Simulation summary

formula, case, method, remark, result
pristine Si0.5Ge0.5(100) with buckled dimers in a p(2×2) arrangement, "C atom (in CH3In; bonded to 3 H and In) of reacted InMe3 (split into CH3In (on Ge and Si), CH3 (on Ge) and CH3 (on Si)), coverage 0.82 per nm²", PBEsol ΔSCF on r2SCAN+rVV10 geometries, "its lab check passed, but had no case like this; one random arrangement of the alloy; other products may be lower", "C 1s core ionization energy (relative to the vacuum level of the surface with no adsorbate, calibrated using one experimental peak) 288.50 eV"
pristine TiN (100) facet, "C atom (in C4H10O3P; bonded to 2 H and 2 C; one of 2 alike) of reacted BuPO3H2 (split into C4H10O3P (on Ti) and H (on Ti)), coverage 0.56 per nm²", RPBE ΔSCF on r2SCAN+rVV10 geometries, "its lab check passed, but had no case like this; other products may be lower; the hole is probably overscreened in this small cell; a charge-transfer final state, so the main line may lie higher", "C 1s binding energy (referenced to the Fermi level, calibrated to one measured line) 286.14 eV"
(101)-oriented α-cristobalite SiO2 with a single-silanol surface concentration of 4.9 × 10¹⁴ cm⁻², "C atom (in C10H26MoN3O; bonded to 3 H and N; one of 2 alike) of the adsorbed product of the step O-Mo(NtBu)2(NMe2)* + H2O → O-Mo(NtBu)(NHtBu)(NMe2)(OH)* (earlier: Mo(NtBu)2(NMe2)2 binds at O-H and loses NMe2 as HNMe2), coverage 0.61 per nm²", PBEsol ΔSCF on r2SCAN+rVV10 geometries, "its lab check passed, but had no case like this; the product may have lower forms", "C 1s core ionization energy (relative to the vacuum level of the surface with no adsorbate, calibrated using one experimental peak) 291.10 eV"
pristine tungsten (110) substrate, "C atom (in CO; bonded to O, and to 4 W of the surface) of the adsorbed product of the step Co(C5H5)(CO)* → Co(C5H5)* + CO* (earlier: CoCp(CO)2 dissociates at its bond to CO), coverage 0.88 per nm²", r2SCAN ΔSCF on r2SCAN+rVV10 geometries, "its lab check passed, but had no case like this; the product may have lower forms", "C 1s binding energy (referenced to the Fermi level, calibrated to one measured line) 284.72 eV"